{"formula": "pristine Mo(110) surface", "case": "reaction SiMe3* → SiMe2* + Me* (further dissociation; following SiMe3(NMe2) → SiMe3* + NMe2*; the grafted Si is bonded to three Mo of the surface), slab model with a 1.12 nm² lateral cell", "xc": "RPBE//r2SCAN+rVV10", "remark": "not checked against measurements", "reaction energy [eV]": 0.18, "reaction energy (to the product, at the best site found) [eV]": -0.15}
{"formula": "dissociation step *Al(CH₃)₃ → *Al(CH₃)₂ + *CH₃ on the (111) facet of Al₃Sc terminated by both Al and Sc", "xc": "optB88-vdW//rev-vdW-DF2", "remark": "this method puts whole depositions too far uphill", "reaction energy (each species adsorbed separately) [eV]": -0.30}
{"formula": "the reaction Ni(dmap)* + H* → Ni* + Hdmap* on Ni/Si-terminated NiSi(111)", "case": "Hdmap: 1-dimethylamino-2-propanol, dmap: 1-dimethylamino-2-propoxide", "xc": "r2SCAN+rVV10//rev-vdW-DF2", "remark": "this method puts whole depositions too far uphill", "reaction energy (each species adsorbed separately) [eV]": 1.99}
{"formula": "CHC* dissociation into CH* and C* on the Al-terminated RuAl(100) surface", "xc": "RPBE//rev-vdW-DF2", "remark": "not checked against measurements", "reaction energy (each species adsorbed separately) [eV]": 0.83}
{"formula": "phosphosilicate glass with one P to eight Si (modelled as Si32P4O74)", "case": "reaction Si-O + HF → Si-F + H-O of one molecule with one Si-O bond, at one 1.62 Å bond picked for a low transition state, with the attacked Si bonded to 4 O, and the leaving O to 2 Si at an angle of 132° to the bond", "xc": "rev-vdW-DF2 on r2SCAN+rVV10 geometries", "remark": "the same calculation in r2SCAN+rVV10 missed its lab check on reaction energies; the glass is a bond-switching model", "reaction energy (from the free gas and the empty glass, negative if favourable) [eV]": -0.45}
{"formula": "the reaction Ru(cymene)(tmm)* + O* → Ru(cymene)* + CH2C(CH2)CH2O* on Ru(0001)", "case": "cymene: p-cymene, tmm: trimethylenemethane", "xc": "optB88-vdW//rev-vdW-DF2", "remark": "this method puts whole depositions too far uphill", "reaction energy (each species adsorbed separately) [eV]": -1.77}
{"formula": "amorphous hydrogenated silicon carbide (a-SiC:H) containing 42 at.% hydrogen (Si₄₀C₄₄H₆₀ model)", "case": "reaction Si-C + H2O → Si-OH + H-C of one molecule with one Si-C bond, attack at Si in 4-fold C coordination, breaking a typical 1.9 Å bond to C, which has 2 H and 2 Si nearest neighbors and bond angles of 106°, 108° and 109° with that bond", "xc": "PBE0-D3(BJ) on r2SCAN+rVV10 geometries", "remark": "the same calculation in r2SCAN+rVV10 missed its lab check on reaction energies; the glass is a bond-switching model", "reaction energy (from the free gas and the empty glass, negative if favourable) [eV]": 0.93}
{"formula": "splitting of chemisorbed MoBr₄ into adsorbed MoBr₃ and a bromine adatom on Si-terminated MoSi₂(112) with the tetragonal structure", "xc": "RPBE//rev-vdW-DF2", "remark": "this method puts whole depositions too far uphill", "reaction energy (each species adsorbed separately) [eV]": -2.21}